DFT results

r²SCAN-D4/SMD//B3LYP-D4 run on Si-O hydrolysis of Si(OH)3-OHf(OH)3 (Hf silicate cluster) aided by H3PO4(aq), 3 added explicit waters, c(etchant) = 1 mol/L, along the associative path (remark: this method missed its lab check; the change with temperature is unreliable; the metal has fewer neighbors than in many solids, so may react far more easily than its film; the metal may hold too few waters; forms with a further bridge, which can be much lower, were left out) finished: log₁₀(k_TST/s⁻¹) per bond (80 °C, [etchant] = 1 M) = 0.1, log₁₀(k_TST/s⁻¹) per bond (160 °C, [etchant] = 1 M) = 2.2
r²SCAN+rVV10 run on a 4-atom W cluster on bare cubic TaN(100), distorted, unreacted with the surface (remark: this method missed its lab check; rests on an intact structure that is metastable against reacting with the surface; the program warned about an electronic state; the slab's magnetism may be an artefact; a soft, vacancy-free slab, unlike the real crystal) finished: energy of the heaped or upright form less the flat-lying form = 1.81 eV
r2SCAN run on amorphous InGaZnO4, O atom (bonded to 1 Ga and 3 Zn; 3.92 Å from the defect) at interstitial H (charge -1; as H on metal; nearest metals Zn at 1.7 Å, Zn at 1.8 Å, Ga at 3.0 Å, Ga at 3.0 Å and Zn at 3.2 Å) (remark: such values missed their lab check; a learned potential made the glass; usually not the lowest form at this charge) finished: C_Q (e²qQ/h) of ¹⁷O = 3.07 MHz, quadrupole asymmetry parameter η = 0.57
HSE06 (relaxed in HSE06) run on Cl on O's site in amorphous In-Ga-Zn oxide (In:Ga:Zn = 2:2:1), at an O site originally bonded to In at 2.04 Å, In at 2.06 Å, In at 2.07 Å (remark: a learned potential made the glass; not checked against measurements; one site in one model) finished: (+/-) level's depth below the conduction band minimum = -0.67 eV
B3LYP-D4/C-PCM with 12 explicit outer waters run on aqueous [Ir(NO3)(H2O)5]²⁺, octahedral, singlet, ligand bound by 1 O; ligand, in any protonation state: nitrate finished: average Ir–O(ligand) bond length = 2.046 Å, average iridium–water bond length = 2.063 Å, number of hydrogen bonds accepted from the solute by outer-shell water molecules = 9, hydrogen-bond number NHB (donor: outer waters, acceptor: solute) = 3
r²SCAN+rVV10 run on free-standing ZrO2 slab (parent phase: monoclinic P21/c, orientation: (111), cation layers: 5), -3% in-plane biaxial strain, unpassivated (remark: not checked against measurements) finished: ⟨dM–O⟩ for surface μ_2-O = 1.99 Å, mean Bader charge of 2-coordinate oxygen at the surface = -1.26 e, ⟨dM–O⟩ for surface μ_3-O = 2.14 Å, mean Bader charge of 3-coordinate oxygen at the surface = -1.34 e, ⟨dM–O⟩ for surface μ_4-O = 2.19 Å, mean Bader charge of 4-coordinate oxygen at the surface = -1.35 e
rev-vdW-DF2//r²SCAN+rVV10 run on AlF3(s) (R-3c), etch reaction AlF3(s) + 2 NMe3(g) → AlF3(NMe3)2(g) (remark: only r2SCAN+rVV10 has a lab check's verdict) finished: net reaction energy per atom removed = 0.02 eV
PBEsol on r²SCAN geometries run on F/Si(100) at a coverage of 1.7 nm⁻² (substrate initially bare with p(2×2) buckled dimers), recoil ejection of F from the surface, fluorine at the very top of the slab, attached through 1 F–Si bond, recoiling perpendicularly outward, 0 K, 1.18 nm² cell (remark: the same calculation in r2SCAN missed its lab check on differences between elements' cohesive energies) finished: unrelaxed removal energy of neutral F (all atoms fixed) = 6.08 eV